Calculated properties

* SiOCH, modeled as methylated amorphous SiO2 with 2.8 Si-CH3 and 1.4 OH per nm², reaction triazole → C2H2N3* + H* (by N-H scission, opening one of the surface's Si-O bonds; triazole = 1,2,4-triazole), surface cell area 1.45 nm², p = 10 Pa: transition-state theory on ωB97M-V//r2SCAN+rVV10 (remark: r2SCAN+rVV10 missed its lab check on sticking probabilities; one patch of a glass that a learned potential made; the slab may have a lower form; with estimated vibrations) base-10 logarithm of the unimolecular rate constant from the adsorbed state in s⁻¹ at 250 °C -9.2
* amorphous InGaZnO_x (In/Ga/Zn molar ratio 3/1/1), O atom (neighbours Ga at 1.84 Å (which has 3 O), Ga at 2.02 Å (5 O), In at 2.05 Å (5 O); 2.91 Å from the defect) at an O vacancy holding one H (charge -1; as H on metal; the missing O was bonded to 2 In and 1 Ga; nearest metals Ga at 1.9 Å, In at 2.2 Å, In at 2.5 Å, In at 3.5 Å and In at 3.7 Å): r²SCAN (remark: not checked against measurements; a learned potential made the glass; it may ionize in a larger cell; metals trap two of the electrons, and in HSE06 such forms are almost never as stable as charge +1; without the cell's charged background, about 0.2 eV higher per unit of positive charge; with the core hole its sign may differ) initial-state chemical shift of the O 1s binding energy from its mean in the defect-free film -0.22 eV, ΔE_B(O 1s, initial state) with respect to the same site in the defect-free cell -0.65 eV
* diamond cubic Si, Au on a lattice site next to a H interstitial (Au_Si–H_i), total magnetic moment 1 μB for q = -1 and 0 μB for q = -2: DD-r2SCAN (remark: from an extrapolated curve; such barriers missed their lab check, and real ones can be far lower) classical hole capture barrier at charge -2 from the configuration coordinate diagram 2.32 eV
* amorphous InGaZnO_x (In/Ga/Zn molar ratio 2/1/2), Zn atom (bonded to 4 O; 3.39 Å from the defect) at interstitial H (charge +1; as a hydroxyl; nearest metals In at 2.6 Å, In at 2.7 Å, Zn at 2.7 Å, Zn at 2.8 Å and Zn at 3.0 Å): r²SCAN (remark: not checked against measurements; a learned potential made the glass; without the cell's charged background, about 0.2 eV higher per unit of positive charge; with the core hole its sign may differ) initial-state chemical shift of the Zn 1s binding energy from its mean in the defect-free film 0.15 eV, ΔE_B(Zn 1s, initial state) with respect to the same site in the defect-free cell 0.08 eV
* Sc5Cl8 in C2/m: r2SCAN+rVV10//rev-vdW-DF2 (remark: not checked against measurements; has imaginary modes; open d shells are described poorly without a U; counts from a magnetic state of an element, which rev-vdW-DF2 finds nonmagnetic) harmonic formation enthalpy at 298 K relative to solid Sc and gaseous Cl2 at 1 bar -2.118 eV atom⁻¹
* isolated neutral Na–Pb atom pair, Φ = V/V_C, with V_C the bare-nucleus Coulomb repulsion, lowest electronic state found: scalar-relativistic r2SCAN (remark: not checked against measurements; lacks spin-orbit coupling, which matters here) screening function χ at an internuclear separation of 0.9 Å 0.0129, screening function χ at an internuclear separation of 1 Å 0.00930, screening function χ at an internuclear separation of 1.1 Å 0.00659, screening function χ at an internuclear separation of 1.2 Å 0.00468, screening function χ at an internuclear separation of 1.3 Å 0.00336, screening function χ at an internuclear separation of 1.4 Å 0.00243
* gas-phase dissociative electron attachment e⁻ + CuCp(PMe3) → Cu(PMe3) + Cp⁻: B2GP-PLYP-D3(BJ)//ωB97X-D3(BJ) (remark: not checked against measurements) 0 K thermochemical threshold energy 2.06 eV
* polar orthorhombic (Pca21) HfO2 with La on 18.8% of the cation sites and compensating vacancies on 4.69% of the O sites, stress-free, one quasi-random Hf26La6O61 cell, single domain, axis 1 the long one and 3 along the polarization as counted from fluorite: HSE06 (remark: not checked against measurements; the polar phase is strongly distorted) stiffness coefficient C44 78 GPa, stiffness coefficient C55 67 GPa, stiffness coefficient C66 69 GPa
* reaction SiH* → H* + Si* on Ni/Si-terminated NiSi(010) (axes b < a < c): r2SCAN+rVV10//rev-vdW-DF2 (remark: the same calculation in rev-vdW-DF2 missed its lab check) activation energy from the adsorbed reactant 0.10 eV
* Ge in Fd-3m, Sb substituting for Ge at an intrinsic stacking fault (ISF) on (111), q = 0, with its own carrier (heavy-doping limit), referenced to the same site in the bulk: r2SCAN (VASP) (remark: not checked against measurements) E_site at d = 0.4 Å from the fault center (hexagonal layer) -0.073 eV, E_site at d = 2.9 Å from the fault center (hexagonal layer) -0.050 eV, segregation energy in a cubic-stacked layer 3.7 Å from the fault centre -0.033 eV, segregation energy in a cubic-stacked layer 10.3 Å from the fault centre -0.003 eV
* RuAl in Pm-3m, randomly distributed substitutional Al on Ru sites, concentration 12% on the ruthenium sublattice, 6.1 per 100 sites overall: GGA-PBEsol typical d_NN(Ru–Ru) 2.97 angstrom, typical separation of Ru from its nearest Al neighbour 2.50 angstrom, typical d_NN(Al–Al) 2.71 angstrom
* a-SiCN:H with 21 at.% H (modeled as Si46N32C26H28), one He atom, at the bottleneck of one simulation cell, in a ring of 6 Si, 4 C and 2 N atoms, centered 1.35 Å from the nearest atom of the unperturbed glass, shortest contact He–H 1.80 Å: r2SCAN+rVV10 (remark: not checked against measurements; the glass is a bond-switching model) activation energy of permeability (peak of the lowest-barrier path across the glass, gas-phase reference) 1.27 eV, percolation barrier for diffusion through the glass, measured from the deepest site 1.31 eV, ZPVE contribution to the permeation energy barrier 0.08 eV